DFT results

- cubic Y2O3 (Ia-3), Ni on Y's site, charge -2, spin 1/2, on the Y site with 6 O at a mean 2.28 Å, about C1 symmetry, nucleus: Ni with 3 O at 2.01 to 2.06 Å, part of the defect and with the most spin: PBEsol on HSE06 geometries (remark: transition-metal guests' couplings missed their lab check; much of the isotropic part may be the PAW potential's error; the orbital term is left out, and may be large) isotropic ⁶¹Ni hyperfine interaction 80.2 MHz
- tetragonal SrTiO3, substitutional nickel impurity at the titanium site, charge -2, spin 1, about C4h symmetry, nucleus: Ni with 6 O at 2.04 Å, part of the defect and with the most spin: PBEsol on HSE06 geometries (remark: transition-metal guests' couplings missed their lab check; much of the isotropic part may be the PAW potential's error; some of the distortion may be the host's own; the orbital term is left out, and may be large) isotropic ⁶¹Ni hyperfine interaction 59.3 MHz